DFT results

* amorphous Se₀.₆₄S₀.₂₁Ge₀.₁₅: r2SCAN with HSE06's shift (remark: a learned potential made the glass; this method failed a lab check: Tauc gap, between like materials) calculated Tauc gap energy ET 1.91 eV
* amorphous Ta₀.₅₈Sc₀.₂₇Hf₀.₁₅O₂.₁₆: r2SCAN meta-GGA (remark: a learned potential made the glass) εs 19.0
* amorphous Zr41Ta31Nb28 oxide: r2SCAN with HSE06's shift (remark: a learned potential made the glass) calculated Tauc gap energy ET 4.37 eV, refractive index at 633 nm 2.202
* amorphous Si59B23Ti18 oxide: r2SCAN with HSE06's shift (remark: a learned potential made the glass) calculated Tauc gap energy ET 5.19 eV, refractive index at 633 nm 1.553
* amorphous Zn₀.₃₅Sn₀.₂₇In₀.₂₆Si₀.₁₂O₁.₅₂: r2SCAN+rVV10 (remark: a learned potential made the glass) volumetric mass density 5.980 g cm⁻³, Young's modulus E 104 GPa, average coordination number of the cations 5.07, avg. bond length 2.032 Å, energy of formation -1.88 eV per atom
* amorphous Zr₀.₆₃Hf₀.₂₂La₀.₁₅O₁.₉₃: r2SCAN+rVV10 (remark: a learned potential made the glass) volumetric mass density 6.445 g cm⁻³, Young's modulus E 129 GPa, average coordination number of the cations 6.58, avg. bond length 2.189 Å, energy of formation -3.71 eV per atom
* amorphous Ti₀.₂₉Ga₀.₂₁Pb₀.₁₉Te₀.₃₁O₁.₇₁: r2SCAN+rVV10 (remark: a learned potential made the glass) volumetric mass density 5.573 g cm⁻³, Young's modulus E 56.6 GPa, average coordination number of the cations 4.89, avg. bond length 2.074 Å, energy of formation -2.03 eV per atom
* amorphous Hf₀.₅₇La₀.₃₁Ba₀.₁₂O₁.₇₂: r2SCAN with HSE06's shift (remark: a learned potential made the glass) calculated Tauc gap energy ET 5.34 eV, refractive index at 633 nm 2.022
* amorphous Se₀.₃₈As₀.₂₆Ge₀.₂₂P₀.₁₄: r2SCAN meta-GGA (remark: a learned potential made the glass) εs 12.8
* amorphous Ta66Hf18Sr11Sc5 oxide: r2SCAN+rVV10 (remark: a learned potential made the glass) volumetric mass density 7.452 g cm⁻³, Young's modulus E 87.1 GPa, average coordination number of the cations 5.93, avg. bond length 2.074 Å, energy of formation -3.22 eV per atom
* amorphous Si93Ba7 oxynitride with 40% N: r2SCAN+rVV10 (remark: a learned potential made the glass) volumetric mass density 2.875 g cm⁻³, Young's modulus E 116 GPa, average coordination number of the cations 4.22, avg. bond length 1.828 Å, energy of formation -2.14 eV per atom
* amorphous Hf66Nb20Si14 oxide: r2SCAN+rVV10 (remark: a learned potential made the glass) volumetric mass density 7.384 g cm⁻³, Young's modulus E 122 GPa, average coordination number of the cations 5.95, avg. bond length 2.037 Å, energy of formation -3.42 eV per atom
* amorphous In₀.₅₄Ga₀.₃₇Hf₀.₀₉O₁.₅₄: r2SCAN meta-GGA (remark: a learned potential made the glass) εs 15.7
* amorphous Te₀.₆₄₅As₀.₂₄Ge₀.₁₁₅: r2SCAN+D3 (remark: a learned potential made the glass) ΔEf 0.0914 eV per atom
* amorphous Al64Ca36 oxide: r2SCAN meta-GGA (remark: a learned potential made the glass) εs 9.37
* amorphous Co₀.₇₄B₀.₂₆: r2SCAN meta-GGA (remark: a learned potential made the glass) volumetric mass density 8.209 g cm⁻³, mean coordination 12.1, avg. bond length 2.367 Å, energy of formation 0.00613 eV per atom
* amorphous Si52Al28P20 oxide: r2SCAN meta-GGA (remark: a learned potential made the glass) εs 4.25
* amorphous Hf₀.₅₂Ta₀.₃Si₀.₁₈O₂.₁₅: r2SCAN with HSE06's shift (remark: a learned potential made the glass) calculated Tauc gap energy ET 5.00 eV, refractive index at 633 nm 1.994
* amorphous hafnium zirconium oxynitride (Hf₀.₅₇Zr₀.₄₃O₁.₄₅₅N₀.₃₆₄): r2SCAN+rVV10 (remark: a learned potential made the glass) volumetric mass density 7.947 g cm⁻³, Young's modulus E 147 GPa, average coordination number of the cations 6.29, avg. bond length 2.139 Å, energy of formation -3.25 eV per atom
* amorphous Se₀.₆₁Ge₀.₃₉: HSE06 hybrid DFT (remark: a learned potential made the glass) calculated E_gap (excl. tail states) 2.04 eV
* amorphous Si₀.₈₄Sr₀.₁₆Ox: a learned potential volumetric mass density 2.589 g cm⁻³, number of atoms per unit volume 66.05 atoms/nm³, average coordination number of the cations 4.41
* amorphous Zr₀.₅₄Al₀.₂₁Nb₀.₁₆Si₀.₀₉O₁.₉₈: r2SCAN meta-GGA (remark: a learned potential made the glass) εs 19.6
* amorphous Co₀.₆₂B₀.₃₃W₀.₀₅: r2SCAN meta-GGA (remark: a learned potential made the glass) volumetric mass density 8.883 g cm⁻³, mean coordination 11.7, avg. bond length 2.348 Å, energy of formation -0.0113 eV per atom
* amorphous S₀.₆₃Ge₀.₂₄Si₀.₁₃: HSE06 hybrid DFT (remark: a learned potential made the glass) calculated E_gap (excl. tail states) 3.10 eV